First-principles data

Task: estimate the HSE06 on r2SCAN geometries result for a struck Si lattice atom in Si<sub>3</sub>N<sub>4</sub> (β-Si<sub>3</sub>N<sub>4</sub> phase, one run, 39.1 eV primary knock-on atom with 4 bonds to N, 182 atoms, T = 0 K, initial velocity tilted ~3° from [11-20] and at 25° to one of its bond vectors, aimed 0.7 Å off the N atom 1.6 Å ahead) (remark: not checked against measurements).
Answer: stored energy of the relaxed damage 10.04 eV